Computed values

| Formula | System | Method | Remark | Result |
|---|---|---|---|---|
| single gas-phase pair of neutral Ni and Rb atoms | ΔE = E_pair − ΣE_atom, lowest electronic state identified | scalar-relativistic Hartree-Fock | not checked against measurements | two-body interaction energy at 0.6 Å separation 936.5 eV; two-body interaction energy at 0.7 Å separation 543.4 eV; two-body interaction energy at 0.8 Å separation 305.4 eV; two-body interaction energy at 0.9 Å separation 179.3 eV; two-body interaction energy at 1 Å separation 110.1 eV; two-body interaction energy at 1.1 Å separation 70.17 eV |
| single gas-phase pair of neutral Li and Sc atoms | ΔE = E_pair − ΣE_atom, lowest electronic state identified | scalar-relativistic ωB97M-V | not checked against measurements | two-body interaction energy at 0.7 Å separation 75.91 eV; two-body interaction energy at 0.8 Å separation 50.16 eV; two-body interaction energy at 0.9 Å separation 32.82 eV; two-body interaction energy at 1 Å separation 21.33 eV; two-body interaction energy at 1.1 Å separation 13.92 eV; two-body interaction energy at 1.2 Å separation 9.235 eV |
| an isolated pair of neutral Cl and Ag atoms | lowest electronic state found, relative to the separate atoms | scalar-relativistic r2SCAN | not checked against measurements | two-body interaction energy at 1.2 Å separation 44.11 eV; two-body interaction energy at 1.3 Å separation 27.79 eV; two-body interaction energy at 1.4 Å separation 16.95 eV; two-body interaction energy at 1.5 Å separation 9.678 eV; two-body interaction energy at 1.6 Å separation 4.814 eV; two-body interaction energy at 1.8 Å separation -0.482 eV |
| single gas-phase pair of neutral Na and Xe atoms | ΔE = E_pair − ΣE_atom, lowest electronic state identified | scalar-relativistic Hartree-Fock | not checked against measurements | two-body interaction energy at 3.25 Å separation 0.239 eV; two-body interaction energy at 3.5 Å separation 0.166 eV; two-body interaction energy at 3.75 Å separation 0.117 eV |
| an isolated pair of neutral Se and Y atoms | lowest electronic state found, relative to the separate atoms | scalar-relativistic ωB97M-V | not checked against measurements | two-body interaction energy at 0.7 Å separation 647.2 eV; two-body interaction energy at 0.8 Å separation 397.6 eV; two-body interaction energy at 0.9 Å separation 256.9 eV; two-body interaction energy at 1 Å separation 170.2 eV; two-body interaction energy at 1.1 Å separation 113.3 eV; two-body interaction energy at 1.2 Å separation 75.59 eV |
| single gas-phase pair of neutral Na and As atoms | ΔE = E_pair − ΣE_atom, lowest electronic state identified | scalar-relativistic Hartree-Fock | not checked against measurements | two-body interaction energy at 1.8 Å separation 4.380 eV; two-body interaction energy at 2 Å separation 2.209 eV; two-body interaction energy at 2.2 Å separation 0.849 eV; two-body interaction energy at 2.4 Å separation 0.115 eV |
| an isolated pair of neutral Ba and Ir atoms | lowest electronic state found, relative to the separate atoms | scalar-relativistic ωB97M-V | not checked against measurements; lacks spin-orbit coupling, which matters here | two-body interaction energy at 2 Å separation -1.555 eV; two-body interaction energy at 2.2 Å separation -2.648 eV |
| single gas-phase pair of neutral P and Sn atoms | ΔE = E_pair − ΣE_atom, lowest electronic state identified | scalar-relativistic MP2 | not checked against measurements | two-body interaction energy at 0.6 Å separation 817.8 eV; two-body interaction energy at 0.7 Å separation 498.1 eV; two-body interaction energy at 0.8 Å separation 299.8 eV; two-body interaction energy at 0.9 Å separation 184.2 eV; two-body interaction energy at 1 Å separation 116.9 eV; two-body interaction energy at 1.1 Å separation 76.26 eV |